Relaxed structures from a DFT study of Be on In's site at the In core of the Lomer edge dislocation in InP (F-43m)

They can include metastable forms and reference structures, such as a clean host or a free molecule. Learned potentials proposed many of the starting structures, and made any amorphous part.

The defect in the dipole's cell (BeIn279P280, charge -1), relaxed in r2SCAN:
560
Lattice="20.6708 -20.9767 -2.0937 20.6722 20.9767 2.0832 0 0 16.707" pbc="T T T"
In 20.703 -18.761 -0.005
P 22.86 -17.259 -0.006
P 18.729 -17.207 -0.005
In 21.261 -12.77 -0.005
In 25.394 -12.803 -0.007
In 17.206 -12.639 -0.004
In 13.132 -12.44 -0.003
P 27.556 -11.352 -0.008
P 23.346 -11.259 -0.006
P 19.283 -11.197 -0.004
P 11.023 -11.087 -0.001
P 15.231 -11.09 -0.004
In 8.952 -6.913 -0.002
In 13.116 -6.876 -0.021
In 17.186 -6.809 -0.01
In 21.184 -6.719 -0.015
In 25.351 -6.733 -0.008
In 29.579 -6.654 -0.008
In 33.804 -6.657 -0.008
P 11.02 -5.531 -0.005
P 6.936 -5.425 -0.011
P 15.129 -5.383 -0.042
P 19.116 -5.198 -0.031
P 23.235 -5.221 -0.008
P 27.414 -5.175 -0.008
P 35.971 -5.178 -0.009
P 31.693 -5.062 -0.008
In 9.669 -1.218 -0.007
In 12.411 -1.224 -0.006
In 1.572 -0.765 -0.001
In 5.734 -0.842 -0.005
In 20.476 -0.774 -0.014
In 24.683 -0.735 -0.007
In 38.702 -0.734 -0.01
In 28.965 -0.646 -0.007
In 34.42 -0.645 -0.009
P 16.792 -2.26 2.044
P 20.23 -20.209 2.083
In 23.123 -15.783 2.083
In 19.002 -15.738 2.084
P 25.279 -14.311 2.082
P 21.11 -14.247 2.084
P 17.117 -14.075 2.086
In 23.355 -9.75 2.08
In 27.546 -9.801 2.081
In 11.034 -9.669 2.08
In 15.217 -9.677 2.081
In 19.292 -9.743 2.082
P 8.92 -8.32 2.086
P 13.131 -8.292 2.071
P 25.451 -8.256 2.081
P 17.271 -8.238 2.079
P 21.309 -8.205 2.076
P 29.622 -8.21 2.081
In 11.022 -4.122 2.084
In 7.069 -4.012 2.081
In 14.993 -4.005 2.074
In 18.888 -3.758 2.074
In 23.012 -3.737 2.082
In 27.26 -3.662 2.081
In 36.125 -3.664 2.08
In 31.692 -3.511 2.081
P 9.073 -2.569 2.083
P 12.974 -2.579 2.087
P 5.256 -2.277 2.083
P 20.882 -2.223 2.081
P 25.048 -2.207 2.082
P 38.34 -2.207 2.078
P 29.365 -2.115 2.081
P 34.023 -2.116 2.08
In 8.51 2.005 2.084
In 13.558 1.984 2.069
In 4.214 2.181 2.086
In 17.833 2.158 2.075
In 22.011 2.206 2.081
In 26.104 2.252 2.082
In 37.284 2.255 2.079
In 29.917 2.762 2.081
In 33.47 2.763 2.081
P 11.026 3.196 2.083
P 6.459 3.609 2.085
P 15.592 3.602 2.084
P 19.853 3.705 2.082
P 23.985 3.763 2.083
P 27.81 4.075 2.082
P 35.577 4.076 2.08
P 31.694 4.477 2.081
In 8.945 7.999 2.084
In 13.1 7.994 2.083
In 17.321 8.158 2.082
In 21.448 8.187 2.077
In 25.505 8.328 2.081
In 29.586 8.536 2.082
P 11.024 9.599 2.086
P 15.162 9.618 2.084
P 19.367 9.706 2.083
P 23.425 9.767 2.079
P 27.48 9.878 2.082
In 25.533 14.149 2.079
In 17.36 14.236 2.085
In 21.517 14.235 2.083
P 19.478 15.75 2.083
P 23.591 15.75 2.082
In 20.704 -18.762 4.171
P 22.86 -17.26 4.17
P 18.729 -17.208 4.171
In 21.258 -12.766 4.171
In 25.391 -12.8 4.17
In 17.205 -12.634 4.172
In 13.132 -12.435 4.173
P 27.555 -11.351 4.17
P 23.343 -11.254 4.17
P 19.281 -11.191 4.172
P 11.029 -11.073 4.174
P 15.231 -11.083 4.172
In 8.952 -6.912 4.175
In 13.101 -6.899 4.172
In 17.19 -6.821 4.173
In 21.194 -6.731 4.171
In 25.354 -6.735 4.17
In 29.581 -6.655 4.169
In 33.804 -6.657 4.168
P 11.02 -5.53 4.175
P 6.931 -5.431 4.171
P 15.119 -5.416 4.173
P 19.125 -5.215 4.171
P 23.239 -5.224 4.171
P 27.416 -5.176 4.17
P 35.971 -5.178 4.168
P 31.694 -5.063 4.169
In 9.659 -1.222 4.175
In 12.399 -1.229 4.176
In 16.327 -0.86 4.174
In 1.57 -0.766 4.176
In 5.73 -0.846 4.173
In 20.478 -0.774 4.172
In 24.685 -0.736 4.171
In 38.702 -0.734 4.167
In 28.966 -0.646 4.17
In 34.42 -0.646 4.168
P 7.937 0.618 4.176
P 14.118 0.611 4.175
P 3.754 0.736 4.175
P 18.296 0.728 4.173
P 22.487 0.764 4.171
P 26.701 0.828 4.171
P 36.688 0.83 4.167
P 30.578 1.378 4.169
P 32.811 1.379 4.169
In 11.025 4.786 4.175
In 6.654 5.101 4.174
In 15.394 5.086 4.175
In 19.591 5.177 4.173
In 23.713 5.228 4.171
In 27.699 5.512 4.171
In 35.69 5.514 4.169
In 31.694 5.833 4.169
P 8.923 6.436 4.175
P 13.126 6.432 4.175
P 17.436 6.655 4.174
P 21.602 6.718 4.172
P 25.596 6.895 4.17
P 29.59 7.144 4.172
P 33.799 7.143 4.17
In 11.022 11.161 4.174
In 15.168 11.167 4.174
In 19.353 11.208 4.173
In 23.418 11.215 4.169
In 27.497 11.285 4.169
P 17.264 12.714 4.173
P 25.44 12.722 4.167
P 13.095 12.764 4.174
P 21.4 12.754 4.171
In 19.702 17.237 4.172
In 23.822 17.214 4.171
P 21.835 18.756 4.171
P 20.231 -20.209 6.259
In 23.123 -15.783 6.259
In 19.001 -15.738 6.259
P 25.279 -14.311 6.257
P 21.11 -14.247 6.259
P 17.116 -14.075 6.259
In 23.355 -9.75 6.261
In 27.545 -9.8 6.258
In 11.034 -9.668 6.267
In 15.217 -9.677 6.263
In 19.293 -9.743 6.263
P 8.921 -8.32 6.263
P 13.131 -8.293 6.273
P 25.451 -8.255 6.259
P 17.271 -8.239 6.266
P 21.309 -8.205 6.266
P 29.622 -8.209 6.258
In 11.023 -4.122 6.266
In 7.069 -4.012 6.261
In 14.993 -4.005 6.272
In 18.888 -3.759 6.269
In 23.011 -3.737 6.26
In 27.259 -3.662 6.258
In 36.125 -3.664 6.256
In 31.692 -3.511 6.257
P 9.074 -2.569 6.267
P 12.974 -2.579 6.265
P 5.256 -2.277 6.263
P 16.792 -2.26 6.302
P 20.882 -2.223 6.262
P 25.047 -2.207 6.26
P 38.34 -2.207 6.255
P 29.364 -2.115 6.258
P 34.023 -2.116 6.256
In 8.51 2.005 6.267
In 13.559 1.984 6.281
In 4.214 2.181 6.263
In 17.834 2.158 6.271
In 22.011 2.205 6.262
In 26.103 2.251 6.26
In 37.284 2.254 6.255
In 29.917 2.762 6.257
In 33.47 2.762 6.257
P 11.026 3.196 6.267
P 6.46 3.609 6.263
P 15.592 3.601 6.266
P 19.853 3.705 6.263
P 23.985 3.763 6.26
P 27.81 4.073 6.258
P 35.577 4.075 6.256
P 31.694 4.476 6.257
In 8.944 8 6.265
In 13.1 7.994 6.266
In 17.321 8.158 6.266
In 21.449 8.188 6.266
In 25.507 8.329 6.259
In 29.593 8.545 6.258
P 11.023 9.599 6.263
P 15.162 9.618 6.263
P 19.368 9.706 6.262
P 23.427 9.768 6.261
P 27.482 9.88 6.258
In 25.529 14.145 6.256
In 17.359 14.235 6.261
In 21.516 14.234 6.259
P 19.478 15.749 6.26
P 23.589 15.749 6.259
In 20.703 -18.762 8.348
P 22.86 -17.26 8.347
P 18.728 -17.207 8.348
In 21.26 -12.77 8.348
In 25.393 -12.802 8.346
In 17.206 -12.639 8.348
In 13.132 -12.439 8.35
P 23.345 -11.258 8.347
P 27.554 -11.35 8.346
P 19.282 -11.197 8.349
P 11.023 -11.087 8.348
P 15.231 -11.09 8.348
In 25.351 -6.733 8.348
In 29.579 -6.654 8.347
In 33.803 -6.657 8.346
P 27.414 -5.175 8.348
P 35.971 -5.178 8.345
P 31.693 -5.062 8.346
In 24.683 -0.735 8.349
In 38.702 -0.735 8.344
In 28.965 -0.646 8.347
In 34.42 -0.646 8.345
P 26.7 0.828 8.348
P 36.688 0.83 8.344
P 30.577 1.378 8.346
P 32.81 1.379 8.345
In 27.697 5.511 8.345
In 35.69 5.513 8.344
In 31.693 5.833 8.345
P 25.593 6.893 8.347
P 29.589 7.143 8.343
P 33.798 7.143 8.343
In 19.353 11.211 8.35
In 23.421 11.22 8.348
In 27.498 11.286 8.346
P 25.443 12.726 8.348
P 21.401 12.756 8.348
In 19.702 17.237 8.348
In 23.822 17.214 8.348
P 21.835 18.756 8.348
In 8.953 -6.913 8.352
In 13.115 -6.876 8.365
In 17.187 -6.81 8.355
In 21.185 -6.719 8.357
P 11.02 -5.53 8.355
P 6.937 -5.424 8.354
P 15.129 -5.385 8.387
P 19.116 -5.198 8.374
P 23.235 -5.221 8.35
In 9.67 -1.218 8.357
In 12.412 -1.224 8.359
In 1.572 -0.766 8.353
In 5.735 -0.842 8.351
In 20.476 -0.774 8.358
P 7.941 0.619 8.358
P 14.134 0.609 8.374
P 3.756 0.736 8.351
P 18.301 0.728 8.359
P 22.487 0.764 8.35
In 11.026 4.777 8.367
In 6.654 5.101 8.352
In 15.391 5.081 8.363
In 19.579 5.156 8.369
In 23.709 5.227 8.35
P 8.924 6.434 8.353
P 13.123 6.429 8.354
P 17.434 6.651 8.354
P 21.59 6.706 8.356
In 11.022 11.161 8.352
In 15.167 11.169 8.351
P 17.263 12.716 8.35
P 13.094 12.765 8.351
In 16.344 -0.875 8.461
P 20.233 -20.209 10.436
In 23.122 -15.784 10.435
In 19.001 -15.739 10.436
P 25.278 -14.311 10.434
P 21.11 -14.248 10.436
P 17.117 -14.076 10.437
In 23.358 -9.754 10.435
In 27.545 -9.799 10.435
In 11.025 -9.681 10.437
In 15.219 -9.683 10.438
In 19.294 -9.747 10.437
P 8.918 -8.323 10.439
P 13.123 -8.314 10.436
P 25.451 -8.255 10.436
P 17.273 -8.246 10.438
P 21.312 -8.212 10.438
P 29.622 -8.209 10.435
In 11.022 -4.122 10.445
In 7.084 -3.999 10.442
In 22.997 -3.732 10.438
In 27.254 -3.66 10.436
In 36.125 -3.664 10.433
In 31.69 -3.51 10.434
P 12.97 -2.585 10.442
P 5.261 -2.275 10.44
P 20.872 -2.219 10.448
P 25.04 -2.207 10.437
P 38.341 -2.207 10.432
P 29.361 -2.115 10.436
P 34.022 -2.115 10.434
In 8.52 2.015 10.447
In 4.215 2.181 10.44
In 22.003 2.204 10.443
In 26.099 2.251 10.436
In 37.283 2.254 10.432
In 29.915 2.762 10.433
In 33.468 2.763 10.434
P 6.459 3.609 10.439
P 15.593 3.595 10.445
P 23.979 3.76 10.437
P 27.807 4.073 10.434
P 35.576 4.075 10.433
P 31.692 4.476 10.433
In 8.943 8.002 10.44
In 13.1 7.994 10.443
In 17.32 8.161 10.44
In 21.45 8.193 10.437
In 25.506 8.329 10.435
In 29.586 8.536 10.432
P 11.023 9.6 10.44
P 15.16 9.62 10.439
P 19.367 9.709 10.438
P 23.428 9.77 10.435
P 27.481 9.879 10.434
In 17.36 14.237 10.438
In 21.517 14.235 10.437
In 25.534 14.151 10.437
P 19.479 15.75 10.437
P 23.591 15.75 10.437
In 15.032 -3.943 10.486
In 18.84 -3.711 10.461
P 9.087 -2.552 10.458
In 13.602 1.922 10.528
In 17.808 2.103 10.495
P 11.03 3.18 10.45
P 19.826 3.671 10.457
P 16.793 -2.162 10.657
In 20.703 -18.762 12.525
P 22.86 -17.26 12.524
P 18.728 -17.208 12.525
In 21.26 -12.77 12.525
In 25.393 -12.802 12.523
In 17.206 -12.639 12.526
In 13.131 -12.439 12.527
P 27.554 -11.35 12.523
P 23.345 -11.259 12.524
P 19.282 -11.197 12.526
P 11.022 -11.086 12.527
P 15.231 -11.092 12.526
In 8.948 -6.916 12.528
In 13.097 -6.906 12.526
In 17.194 -6.818 12.526
In 21.19 -6.727 12.525
In 25.351 -6.732 12.524
In 29.579 -6.654 12.523
In 33.803 -6.656 12.522
P 11.017 -5.538 12.528
P 6.934 -5.427 12.525
P 15.112 -5.433 12.527
P 19.126 -5.213 12.525
P 23.236 -5.222 12.525
P 27.414 -5.175 12.523
P 35.971 -5.178 12.522
P 31.693 -5.062 12.523
In 9.739 -1.182 12.53
In 12.5 -1.182 12.53
Be 16.59 -0.965 12.527
In 1.575 -0.764 12.53
In 5.748 -0.841 12.527
In 20.398 -0.749 12.525
In 24.66 -0.735 12.524
In 38.703 -0.734 12.52
In 28.958 -0.645 12.523
In 34.419 -0.645 12.522
P 14.355 0.514 12.528
P 7.956 0.614 12.529
P 18.102 0.551 12.527
P 3.762 0.733 12.528
P 22.45 0.75 12.525
P 26.686 0.824 12.524
P 36.688 0.83 12.52
P 30.573 1.378 12.522
P 32.807 1.378 12.522
In 11.017 4.78 12.528
In 6.652 5.102 12.527
In 15.395 5.082 12.528
In 19.588 5.173 12.526
In 23.71 5.228 12.525
In 27.696 5.51 12.522
In 35.69 5.513 12.521
In 31.693 5.832 12.522
P 8.92 6.438 12.528
P 13.123 6.428 12.528
P 17.435 6.656 12.527
P 21.599 6.716 12.525
P 25.594 6.894 12.523
P 29.588 7.142 12.522
P 33.798 7.142 12.521
In 11.021 11.162 12.528
In 15.167 11.17 12.527
In 19.352 11.211 12.526
In 23.419 11.22 12.524
In 27.496 11.284 12.523
P 17.263 12.716 12.527
P 25.442 12.724 12.523
P 13.094 12.766 12.528
P 21.4 12.756 12.525
In 19.703 17.238 12.525
In 23.826 17.216 12.525
P 21.837 18.756 12.525
P 16.793 -2.16 14.395
In 13.601 1.922 14.528
P 20.231 -20.208 14.613
In 23.123 -15.784 14.612
In 19.001 -15.739 14.613
P 25.279 -14.312 14.611
P 21.11 -14.248 14.613
P 17.117 -14.076 14.615
In 23.358 -9.754 14.612
In 27.546 -9.8 14.611
In 11.025 -9.681 14.618
In 15.219 -9.683 14.614
In 19.294 -9.747 14.615
P 8.918 -8.323 14.617
P 13.124 -8.314 14.616
P 25.451 -8.255 14.612
P 17.273 -8.246 14.615
P 21.312 -8.212 14.612
P 29.622 -8.209 14.611
In 11.022 -4.122 14.612
In 7.083 -4 14.608
In 15.033 -3.941 14.567
In 18.84 -3.71 14.588
In 22.997 -3.732 14.611
In 27.254 -3.66 14.611
In 36.125 -3.664 14.61
In 31.69 -3.51 14.611
P 9.086 -2.553 14.6
P 12.97 -2.584 14.618
P 5.261 -2.275 14.614
P 20.872 -2.219 14.602
P 25.04 -2.207 14.611
P 38.341 -2.207 14.609
P 29.361 -2.115 14.611
P 34.022 -2.115 14.61
In 8.52 2.015 14.611
In 17.809 2.103 14.559
In 4.215 2.181 14.615
In 22.003 2.204 14.607
In 26.099 2.25 14.612
In 37.283 2.254 14.609
In 29.915 2.762 14.611
In 33.468 2.763 14.61
P 11.03 3.181 14.606
P 6.459 3.609 14.615
P 15.593 3.594 14.612
P 19.827 3.671 14.595
P 23.979 3.76 14.612
P 27.807 4.073 14.611
P 35.576 4.075 14.61
P 31.692 4.476 14.611
In 8.943 8.002 14.616
In 13.1 7.994 14.613
In 17.319 8.161 14.615
In 21.45 8.193 14.613
In 25.506 8.329 14.612
In 29.586 8.536 14.611
P 11.023 9.6 14.616
P 15.16 9.62 14.615
P 19.367 9.708 14.615
P 23.428 9.77 14.612
P 27.481 9.879 14.611
In 25.531 14.149 14.611
In 17.359 14.237 14.615
In 21.517 14.236 14.614
P 19.478 15.75 14.614
P 23.59 15.751 14.613
In 16.344 -0.874 16.593
P 7.941 0.62 16.7
P 14.134 0.61 16.682
P 3.755 0.736 16.704
P 18.301 0.729 16.694
P 22.487 0.764 16.7
P 26.7 0.828 16.701
P 36.688 0.83 16.698
P 30.577 1.379 16.7
P 32.81 1.38 16.699
In 11.026 4.777 16.689
In 6.654 5.101 16.702
In 15.39 5.081 16.693
In 19.579 5.156 16.683
In 23.708 5.227 16.699
In 27.695 5.51 16.699
In 35.69 5.513 16.698
In 31.693 5.832 16.699
P 8.924 6.434 16.702
P 13.123 6.429 16.702
P 17.434 6.651 16.701
P 21.59 6.706 16.695
P 25.592 6.893 16.7
P 29.587 7.141 16.7
P 33.798 7.142 16.699
In 11.022 11.161 16.704
In 15.167 11.169 16.703
In 19.353 11.211 16.703
In 23.419 11.22 16.7
In 27.496 11.284 16.7
P 17.263 12.716 16.703
P 25.442 12.724 16.699
P 13.094 12.765 16.704
P 21.4 12.755 16.702
In 19.703 17.238 16.702
In 23.826 17.216 16.701
P 21.837 18.756 16.701
